First-principles data

compound  symmetry  theory  result
W7Mo  R-3m  r2SCAN meta-GGA  distance between the nearest tungsten and molybdenum atoms 2.74 angstrom
TiNbFe<sub>4</sub> intermetallic  P-3m1, No. 164  r2SCAN meta-GGA  minimum Fe–Fe interatomic distance 2.40 angstrom; distance between the nearest titanium and iron atoms 2.79 angstrom; distance between the nearest niobium and iron atoms 2.84 angstrom
MoMn<sub>3</sub>Ni<sub>12</sub> intermetallic  P4/mmm, No. 123  r2SCAN meta-GGA  distance between the nearest manganese and nickel atoms 2.49 angstrom; minimum Ni–Ni interatomic distance 2.51 angstrom; distance between the nearest molybdenum and nickel atoms 2.52 angstrom
silver cobalt fluoride (Ag<sub>7</sub>CoF<sub>12</sub>)  P-1, No. 2  r2SCAN+U  distance between the nearest cobalt and fluorine atoms 1.90 angstrom; distance between the nearest silver and fluorine atoms 2.12 angstrom
lanthanum palladium antimonide (LaPd<sub>5</sub>Sb)  R-3, No. 148  r2SCAN meta-GGA  distance between the nearest palladium and antimony atoms 2.56 angstrom; minimum Pd–Pd interatomic distance 2.70 angstrom; distance between the nearest lanthanum and palladium atoms 3.10 angstrom
Li<sub>5</sub>La<sub>5</sub>Si<sub>4</sub>N<sub>12</sub>  P-4b2, No. 117  r2SCAN meta-GGA  distance between the nearest silicon and nitrogen atoms 1.73 angstrom; distance between the nearest lithium and nitrogen atoms 2.06 angstrom; distance between the nearest lanthanum and nitrogen atoms 2.51 angstrom
thallium nickel bromide (Tl<sub>2</sub>NiBr<sub>5</sub>)  I4mm, No. 107  r2SCAN+U+rVV10  distance between the nearest nickel and bromine atoms 2.41 angstrom; distance between the nearest thallium and bromine atoms 3.42 angstrom
Sr<sub>3</sub>O<sub>2</sub>(SO<sub>4</sub>)  Cmc2<sub>1</sub>, No. 36  r2SCAN meta-GGA  distance between the nearest sulfur and oxygen atoms 1.48 angstrom; distance between the nearest strontium and oxygen atoms 2.27 angstrom
Ti<sub>2</sub>Pd<sub>3</sub>Zn intermetallic  P4mm, No. 99  r2SCAN meta-GGA  distance between the nearest titanium and palladium atoms 2.61 angstrom; distance between the nearest palladium and zinc atoms 2.65 angstrom
CsMo2O2(PO4)(P2O7)  P2/c  r2SCAN+U  distance between the nearest phosphorus and oxygen atoms 1.51 angstrom; distance between the nearest molybdenum and oxygen atoms 1.68 angstrom; distance between the nearest cesium and oxygen atoms 3.22 angstrom
C<sub>11</sub>H<sub>9</sub>CuN<sub>2</sub>O<sub>6</sub>P  P-1, No. 2  r2SCAN+rVV10  distance between the nearest copper and oxygen atoms 1.92 angstrom
FeRh2Pt9  P4/mmm  r2SCAN meta-GGA  distance between the nearest iron and platinum atoms 2.72 angstrom; minimum Pt–Pt interatomic distance 2.72 angstrom; distance between the nearest rhodium and platinum atoms 2.72 angstrom